{"compound": "alpha-titanium", "system": "under +3% shear between [112̄0] and [11̄00]", "method": "DFT (r2SCAN)", "remark": "doubtful: differences from other cells or methods may come from unequal k-meshes, smearings or other settings; without LO-TO splitting", "ω_max(Γ) [cm⁻¹]": 168}
{"compound": "magnesium orthovanadate", "space_group": "Cmce", "system": "-1% (001) biaxial strain", "method": "hybrid DFT (HSE06)", "calculated band-gap energy [eV]": 5.13, "lab value": "unstrained Mg3V2O8 (Cmce): optical gap 3.85 eV (fundamental absorption boundary, optical absorption)"}
{"compound": "Cu₄Zn₂Ge₂Se₅S₃", "space_group": "P1", "method": "hybrid DFT (HSE06)", "formation energy per atom [eV per atom]": -0.53}
{"compound": "TiAu₂Al", "space_group": "P6₃/mmc", "method": "hybrid DFT (HSE06)", "formation energy per atom [eV per atom]": -0.38}